Calculated properties

crystal & symmetry & case & method & remark & result \\
\hline
Mg2Cu3Ge & R-3m & neutral B interstitial, 24-atom cell & r2SCAN & - & density of states within about 0.4 eV of the Fermi level 0.230 states/eV per atom \\
In$_2$AsPS$_2$ & Pm & - & PBEsol & - & density of states within about 0.4 eV of the Fermi level 0.120 states/eV per atom; energy of mixing from InAsS and InPS in the P21/m structure 0.767 meV/atom \\
Ti$_5$PdSb$_2$ & C2/c & - & HSE06 & - & density of states within about 0.4 eV of the Fermi level 0.807 states/eV per atom \\
Mg$_2$Sc$_3$Hf & P4/mmm & copper dopant on a magnesium site, 1 in every 8 substituted & HSE06 & - & density of states within about 0.4 eV of the Fermi level 0.703 states/eV per atom \\
WAs$_2$ & C2/m & germanium dopant on an arsenic site (6-fold site), 1 in every 24 substituted & r2SCAN & - & density of states within about 0.4 eV of the Fermi level 0.374 states/eV per atom \\
Sc3Cu2Al & P4/mmm & neutral Al-on-Cu antisite, 24-atom cell & HSE06 & - & density of states within about 0.4 eV of the Fermi level 0.478 states/eV per atom \\
CrCo$_8$ & I4/mmm & - & r2SCAN & doubtful: the cells may be in different spin or electronic states, so their differences needn't come from the stated change & density of states within about 0.4 eV of the Fermi level 0.932 states/eV per atom; spin polarisation near the Fermi level -16.98 %; largest spin moment on one atom 2.479 μB \\
Ta$_3$NbC$_2$N$_2$ & P3m1 & neutral niobium vacancy defect, cell size N$_{atoms}$ = 32 & mBEEF & - & density of states within about 0.4 eV of the Fermi level 0.468 states/eV per atom \\
MnPd$_4$Zn$_3$ & Pmmm & - & r2SCAN & - & density of states within about 0.4 eV of the Fermi level 0.251 states/eV per atom; spin polarisation near the Fermi level -15.65 %; shear modulus (Hill average) 58.06 GPa; Young's modulus (Hill average) 154.8 GPa; largest spin moment on one atom 4.263 μB; Poisson's ratio (Hill average) 0.333 \\
TaNbRu4Rh2 & Pmm2 & Au substituting for Ru (site 4 of 4), 1 in 16 & N12 & - & density of states within about 0.4 eV of the Fermi level 0.920 states/eV per atom \\
D022 NbPd3 & I4/mmm & Ru substituting for Pd (site 2 of 2), 1 in 27 & rMS-RPBEl & - & density of states within about 0.4 eV of the Fermi level 0.519 states/eV per atom \\
Ti$_5$Nb$_3$CN$_7$ & Cm & tungsten dopant on a titanium site (site 3 of 4), 1 in every 10 substituted & PBEsol & - & density of states within about 0.4 eV of the Fermi level 0.398 states/eV per atom \\